Crystal & Space group & System & Functional & Remark & Result \\
\hline
low-cristobalite SiO$_{2}$(101) (single-silanol coverage: 4.9 nm⁻²) & - & band of the O-H stretch of weakly hydrogen-bonded OH bonded to Si (the lower in wavenumber of 2 such; one mode per cell) at the reacting site before the step O-HfCl3* + NH3 → O-HfCl2(NH2)* + HCl (earlier: HfCl4 binds at O-H and loses Cl as HCl), 1.6 nm² surface cell & rev-vdW-DF2 & such values missed their lab check in r2SCAN+rVV10 & harmonic wavenumber 3487 cm⁻¹ \\
baddeleyite-type hafnium dioxide & - & Sr$_{Hf}$-C$_{O}$ associate, charge +2, at a 3-fold site of O, C1 symmetry, local vibrational mode: the highest of 3, mainly a stretch of O-C & PBEsol at r2SCAN's lattice & its lab check passed, but had no case like this & harmonic wavenumber 1290 cm⁻¹ \\
diamond cubic Si & Fd-3m & Ge on Si's site next to interstitial N, charge 0, Cs symmetry, local vibrational mode: the 2nd highest of 3 found about its light atoms & HSE06 at r2SCAN's lattice & further local modes may be missing & harmonic mode frequency ω (64-site supercell, Brillouin zone sampled at one point) 781 cm⁻¹ \\
β-silicon nitride & P6$_{3}$/m, #176 & C$_{Si}$-B$_{Si}$ associate, charge +1, Cs symmetry, local vibrational mode: the 2nd highest of 4 found about its light atoms & PBEsol at r2SCAN's lattice & further local modes may be missing & harmonic wavenumber 1232 cm⁻¹ \\